Calculated properties

| compound | symmetry | case | method | net spin moment of the cell [μB] |
|---|---|---|---|---|
| FrTl2F7 | Cmmm | neutral H interstitial, 30-atom cell | r2SCAN-L | 1 |